{"compound": "Hf(N(CH3)2)2(NH3)Cp adsorbed on Hf/N-terminated HfN(100)", "method": "rev-vdW-DF2", "remark": "the program warned about an electronic state", "largest Hf-C bond length inside the adsorbate [Å]": 2.67, "length of the longest C-C bond within the adsorbed species [Å]": 1.53}